Computed values

pyrite-type PtSb2 [Pa-3], elements: metals
functional: r2SCAN+rVV10
minimum site-exchange energy of two unlike atoms: 3.93 eV

monoclinic Mn2Ti2F15(101) [P21, #4]
functional: r2SCAN+U+rVV10
ionization energy: 9.5 eV